Calculated properties

r2SCAN meta-GGA predicts that Sr interstitial in a-HfO₂ (charge +2, mean over cells' lowest sites) (remark: this method missed its lab check; a learned potential made the glass) has a nearest-neighbor distance of Sr of 2.39 angstrom.